Calculated properties

compound	symmetry	system	functional	remark	defect formation energy [eV]
Y2Ir4RhB4	Fmmm	neutral Rh-on-Ir antisite (site 1 of 2), 33-atom cell, from the pure elements	MS-B86bl	doubtful: it includes the strain energy of another functional's geometry	-0.18
monoclinic CaPdAs₂ (calcium palladium arsenide)	P2₁/m, #11	Heᵢ⁰, 32-atom cell, μi = μi(pure element)	r²SCAN+SOC	doubtful: it includes the strain energy of another functional's geometry	1.17
Cd2HgS3	P63mc	neutral H interstitial, 36-atom cell, from the pure elements	r2SCAN	-	1.32
cubic Nb-Rh-Co compound NbRhCo₄	F4̄3m, #216	Hᵢ⁰, 24-atom cell, μi = μi(pure element)	PET-OMat-S (machine-learned potential)	-	0.21
monoclinic BiTl₂AsTe₄	P2/m, #10	Oᵢ⁰, 32-atom cell, μi = μi(pure element)	r²SCAN+rVV10	doubtful: the cell's symmetry or starting geometry may have kept it from a lower structure	0.04
monoclinic Ta-Nb-Al compound TaNb₃Al₁₂	P2/m, #10	Ta_Al⁰ (site 3 of 6), 32-atom cell, μi = μi(pure element)	r2SCAN	-	1.88
orthorhombic Sr₄Zn₃Si (strontium zinc silicide)	Pmm2, #25	V_Zn⁰ (site 3 of 3), 32-atom cell, μi = μi(pure element)	r2SCAN	-	0.75
In2GaAl4P7	Cm	neutral In vacancy (site 1 of 2), 28-atom cell, from the pure elements	PBEsol	-	4.24
cubic TiSiO₄ (titanium orthosilicate)	F4̄3m, #216	Ti_Si⁰, 24-atom cell, μi = μi(pure element)	r2SCAN	-	-0.20
CsPdO6I	P312	neutral Kr interstitial, 27-atom cell, from the pure elements	r2SCAN	-	1.01
monoclinic Ga₂In₂P₃As	Pm, #6	Ga_As⁰ (next to 3 Ga and 1 In), 32-atom cell, μi = μi(pure element)	vdW-DF-C09	doubtful: it includes the strain energy of another functional's geometry	1.75
Co2BiO6	P-31m	neutral Co interstitial, 27-atom cell, from the pure elements	r²SCAN+rVV10	-	-2.10
hexagonal Ta-Al compound TaAl	P6₃/mmc, #194	V_Ta⁰, Ta-rich case, periodic cell with 36 atoms	PET-OMAD-S (machine-learned potential)	-	2.76
Hf2S3Te	-	neutral S vacancy (site 1 of 3) in a sheet, 36-atom cell, from the pure elements	PET-OMat-S (machine-learned potential)	-	3.14
CaZnSbH	P3m1	neutral Sb vacancy, 36-atom cell, from the pure elements	LDA	doubtful	2.45
triclinic Ca₉In₄N (calcium indium nitride)	P1̄, #2	Caᵢ⁰, 28-atom cell, μi = μi(pure element)	PBEsol	-	1.16